{"formula": "Mo2Co", "sg": "Fm-3m, no. 225", "xc": "WC", "remark": "not the ground state; doubtful", "net magnetic moment μ [μB/atom]": 0.0}
{"formula": "ScGa2AlO6", "sg": "R3", "case": "-1.2% uniaxial strain along [0001]", "xc": "GGA-PBEsol", "lattice constant a [Å]": 5.055, "unit-cell parameter c [Å]": 13.25, "crystal density [g/cm3]": 5.221, "average distance from each atom to its closest neighbor [Å]": 1.922, "minimum first-shell distance around Sc [Å]": 2.024, "largest Sc–ligand distance in the first coordination shell [Å]": 2.188}